Within rev-vdW-DF2, the reaction SiH3CH3* → CH3* + SiH3* on Si-terminated PtSi(011) (axes b < a < c) precovered with 5.1 F per nm² (1.58 nm² cell) is found to have a C-Si bond length in the transition state (breaking bond) of 2.84 Å, an abs(ν_imag) at the TS, rigid slab of 184 cm-1, a net Bader charge of the adsorbate at the transition state of 0.32 e and a change in forward activation energy on including zero-point energy of -0.03 eV.